When Zr₃FeN [Cmcm, #63] is calculated with PET-OMat-S (machine-learned potential), the formation enthalpy is -0.86 eV/atom.

When CoPSe [P21/c] is calculated with r²SCAN, the formation enthalpy is -0.48 eV/atom.

When VCoPtPd [I-4m2, #119] is calculated with SevenNet-l3i5 (machine-learned potential), the formation enthalpy is -0.28 eV/atom.

When Fe₆PtPdNi₄ [P4mm, #99] is calculated with PET-OMat-S (machine-learned potential), the formation enthalpy is -0.06 eV/atom.